surface reaction RuO2_ads → RuO_ads + O_ads on Ru(0001) with 3.9 × 10¹⁴ cm⁻² of preadsorbed C, 1.02 nm² cell
functional: rev-vdW-DF2
remark: the search may have missed a lower arrangement of the layer
transition-state Ru–O bond length for the bond being broken: 2.55 angstrom
magnitude of the TS imaginary frequency with the slab atoms held fixed: 220 cm^-1
net atomic Bader charges summed over the adsorbate in the transition state: -0.47 e
ΔZPE‡ (forward): -0.02 eV

the reaction Ru(acac)(CO)* → Ru(CO)* + acac* on Ru/Si-terminated CsCl-type RuSi(110), acac: acetylacetonate
functional: rev-vdW-DF2
transition-state Ru–O bond length for the bond being broken: 2.69 angstrom
magnitude of the TS imaginary frequency with the slab atoms held fixed: 16 cm^-1
net atomic Bader charges summed over the adsorbate in the transition state: -1.41 e
ΔZPE‡ (forward): -0.03 eV